compound; space group; system; functional; ionization energy [eV]
(11-20) B3Ba3O9Y surface; #148; top layer BaO, then Ba, from the bulk band edges; r²SCAN; 4.28
CrTa2O6; P42/mnm; (110) surface, ending in 3 O over Cr2Ta4O6, from the bulk band edges; r²SCAN; 4.54
(210) ClNa3O surface; #221; top layer Na2O, then NaCl, from the bulk band edges; r²SCAN; 4.11
(001) Cu3GaIn2Se6 surface; #5; top layer CuInSe, then Se, from the bulk band edges; r²SCAN; 5.02
(100) GeInS3 surface; #12; top layer S, then S and InGe, from the bulk band edges; HSE06; 6.06
(001) InNi2SbZr2 surface; #122; top layer Zr2InSb, then 2 Ni, from the bulk band edges; HSE06; 4.48
CaPtF6; R-3; (01-12) surface, ending in F over 2 F, from the bulk band edges; r²SCAN; 8.46
Ba2TaMoO6; Fm-3m; (100) surface, ending in Ba2O2 over TaMoO4, from the bulk band edges; HSE06; 1.94